According to hybrid DFT (HSE06), C₂₆H₁₈Br₂Cl₂CuN₄O₆S₂ [P1̄, no. 2] has a calculated bandgap energy of 2.92 eV.
According to r2SCAN + SOC, Ba₇Br₂Cl₁₂ [P6̄, no. 174] has a valence-band spin-splitting energy of 0.00 meV and a spin splitting of the conduction band of 0.00 meV.
According to DFT (r2SCAN), CuLaCsO₃ [C2/m, no. 12] has a m_e*[010] of 0.65 m₀ and a m_e* at 2° from the (100) plane normal of 20 m₀.
According to hybrid DFT (HSE06), Au₂Pd₃Fe [Cmmm, no. 65] has a calculated bandgap energy of 0.00 eV.
At the DFT (r2SCAN) level, Mn2Co2NiIrAl2 [P-4m2] shows a ρλ along the worst axis of 23.3 ×10⁻¹⁶ Ω m² and a spin polarisation of the current of 89 %.
According to DFT (r2SCAN), Pd₇Ca₃P₄ [C2/m, no. 12] has a mean atomic volume of 16.8 A^3/atom.
At the DFT (r2SCAN) level, CdSrP₄O₁₂ [P2₁/c, no. 14] shows an electron effective mass m_n* (density of states) of 0.56 m₀, a N_C (300 K) of 1e+19 per cm³, an energy separation between the two lowest conduction bands of 0.51 eV, an effective mass of holes of 48 m₀, a DOS effective mass m*_DOS (holes) of 23 m₀ and a N_V (300 K) of 2.7e+21 per cm³.
According to r2SCAN+rVV10, BiRb₃Se₃ [P2₁3, no. 198] has a bulk modulus of 14 GPa.
According to DFT (r2SCAN), orthorhombic CaHfO3 [Pnma] has a dE_g/dP of 10.4 meV/GPa, a calculated dE_g/d ln V of -1.76 eV, a calculated V(∂E_g^dir/∂V) of -1.76 eV and an inverse volume compressibility of 170 GPa.
At the r2SCAN + SOC level, InGeO₃ [P3̄1m, no. 162] shows a valence-band spin-splitting energy of 0.00 meV, a VB spin-splitting coefficient α of 0.00 eV Å, a spin splitting of the conduction band of 0.00 meV and a CB spin-splitting coefficient α of 0.00 eV Å.
At the DFT (r2SCAN) level, Ga₁₂PdCa₂ [P4/mmm, no. 123] shows a ρλ along the worst axis of 76.0 ×10⁻¹⁶ Ω m².
At the DFT (r2SCAN) level, Al₅Co₂Zr₃ [P4/mbm, no. 127] shows a maximum sphere-projected spin moment of 0.25 Bohr magnetons, a mean spin splitting ⟨ΔE_s⟩ of the filled bands (topmost 1 eV) of 0.023 eV and a splitting between spin-up and spin-down bands averaged over the bottom 1 eV of empty states of 0.022 eV.